DFT-PBEsol predicts that AuCu3Sn4 (C2/m) has an a-axis lattice constant of 12.50 angstrom, a unit-cell parameter b of 4.196 angstrom, a lattice parameter c of 7.221 angstrom, a calculated density of 9.244 g/cc, a mean nearest-neighbour (NN) spacing of 2.591 angstrom and a conventional-cell β of 125.1 deg. HSE06@PBE gives In2GaP3 (Imm2) (-2.4% strain applied along the [001] axis) a computed min. direct gap of 1.565 eV. DFT-PBEsol gives Ta2NbN3 (Imm2) (-1.5% strain applied along the [010] axis) an a-axis lattice constant of 2.937 angstrom, a unit-cell parameter b of 16.95 angstrom, a lattice parameter c of 5.087 angstrom, a calculated density of 13.03 g/cc, a mean nearest-neighbour (NN) spacing of 2.203 angstrom and a distance from nitrogen to the closest atom in its first coordination shell of 2.196 angstrom. DFT (LDA) gives VCoSi (Pnma) (remark: doubtful: the average over energy may be far from the value at the Fermi level itself, and can even change the other way) a mean density of states in a window of roughly ±0.4 eV centred on EF of 0.759 states/eV per atom. MACE-MPA-0 (machine-learned potential) predicts that ZrV2Nb2N5 (Imm2) has a lowest optical-branch frequency at the BZ center (negative for an imaginary mode) of -146.6 cm-1. DFT-PBEsol predicts that CdCrO2 (Cmmm) has a mean density of states in a window of roughly ±0.4 eV centred on EF of 0.254 states/eV per atom, a spin polarization P close to the Fermi level of -21.35 % and a maximum site-projected spin moment of 3.272 Bohr magnetons. PBE+D3(BJ) predicts that AuScSSe (Pmm2) has a formation energy from the elements of -1.0 eV/atom. PBE0@PBE predicts that AlSb (F-43m) has a computed band-gap energy of 2.4 eV. In experiments on it, the band gap is 1.62 eV (cubic, 298 K). DFT-PBE predicts that a 2D sheet of MgO has an electron affinity χ of 1.6 eV. GFN1-xTB (tight binding) gives CSi7 (R3) (+0.8% biaxial strain in the (0001) plane) a volume per atom of 18 Å3/atom. DFT-PBE gives Y2HfGeO7 (Cm) (remark: doubtful: it includes the strain energy of another functional's geometry) a formation energy from the elements of -3.0 eV/atom. DFT-PBE predicts that Au2GaAlS4 (I-4) has an a-axis lattice constant of 5.667 angstrom, a lattice parameter c of 10.72 angstrom, a calculated density of 5.971 g/cc, a mean nearest-neighbour (NN) spacing of 2.351 angstrom, a distance from sulfur to the closest atom in its first coordination shell of 2.288 angstrom and a longest S bond length in the first coordination shell of 2.525 angstrom. DFT-PBEsol gives monoclinic NaOH (P21/m) (+2% isotropic strain within the (001) plane) an a-axis lattice constant of 3.475 angstrom, a unit-cell parameter b of 3.438 angstrom, a lattice parameter c of 5.618 angstrom, a calculated density of 2.077 g/cc, a mean nearest-neighbour (NN) spacing of 1.413 angstrom and a distance from hydrogen to the closest atom in its first coordination shell of 0.978 angstrom. As measured, unstrained NaOH (Cmcm) has a density of 2.03 g/cm³. Tersoff (force field) predicts that 4H-Ge (P63/mmc) (remark: without LO-TO splitting) has a highest Γ-point phonon frequency of 330 cm-1. In experiments on Ge (diamond type, Fd-3m), the highest zone-centre phonon is 301 cm⁻¹ (Raman scattering). DFT-r2SCAN predicts that KLaHf2O6 (Fm-3m) has a modulus of rigidity (Hill average) of 102.8 GPa, an isotropic Young's modulus in the Voigt–Reuss–Hill (VRH) scheme of 259.2 GPa, a C11 of 373.5 GPa, a C12 of 83.62 GPa and a C44 of 81.52 GPa. PET-MAD-S 1.6+D3(BJ) (machine-learned potential) gives Sr2MgWO6 (P4/mbm) a volume per atom of 12 Å3/atom. MS2 predicts that Cs3LaBr6 (Fm-3m) (at the lattice parameters of Cs3YBr6) has an effective mass of electrons of 0.44 m_e. DFT (LDA) predicts that TaVN2 (P3m1) has a mean density of states in a window of roughly ±0.2 eV centred on EF of 0.454 states/eV per atom and an average vF of 2.557 10⁵ m/s. MACE-MPA-0 (machine-learned potential) gives ordered Sn0.2Ge0.8 (R3m) (+1.2% isotropic strain within the (010) plane) a strain energy Es of 2.578 meV per atom and a mean in-plane stress σ∥ (positive = tensile) of 1.327 GPa. DFT (LDA) predicts that ordered PbS0.25Se0.75 (Imm2) has a formation energy from the elements of -0.4 eV/atom. DFT (LDA) gives vacancy-ordered double perovskite Cs2SnBr6 (Fm-3m) a volume per atom of 32 Å3/atom. PBE+U gives Ba5V5O14 (P-3m1) a maximum site-projected spin moment of 2.410 Bohr magnetons. DFT-r2SCAN predicts that ordered In0.75Ga0.25Te (Cmmm) (remark: without LO-TO splitting) has a highest Γ-point phonon frequency of 128 cm-1. rev-vdW-DF2 predicts that ordered HfS1.25Se0.25Te0.5 (P3m1) (at 2 GPa) has a computed band-gap energy of 0.0 eV. DFT-PBE predicts that ScGaO3 (R3c) (uniaxial strain ∥ [0001]: -3%, transverse dimensions constant) has an effective mass of electrons of 0.54 m_e. DFT-PBE predicts that a 2D sheet of ordered InSe0.75S0.25 (in-plane strain: +2.4%, biaxial) (remark: doubtful) has an E_vac − E_VBM of 5.9 eV. rev-vdW-DF2 predicts that GeGa4Te7 (P-3m1) (-3% uniaxial strain along [1-100]) has a volume per atom of 27 Å3/atom. r2SCAN+rVV10 predicts that baddeleyite-type HfO2 has an effective mass of electrons of 1.29 m_e. DFT-r2SCAN predicts that In4NPAs2 (R3m) has a volume per atom of 24 Å3/atom. SevenNet-0 (machine-learned potential) predicts that ordered W0.75Mo0.25Fe2 (P3m1) has a volume per atom of 12 Å3/atom. PET-OMAD-S+D3(BJ) (machine-learned potential) gives SbAlSe2Te (R3m) (at the lattice parameters of SbScSe2Te) a bulk modulus K of 38 GPa. DFT-PBEsol predicts that ordered Sn0.25Si0.75C (P-43m) (+0.8% strain applied along the [111] axis) has a direction-averaged hole mass mh (harmonic mean) of 0.612 m_e, a strain energy Es of 0.981 meV per atom and a σ (uniaxial, tension positive) of 3.345 GPa.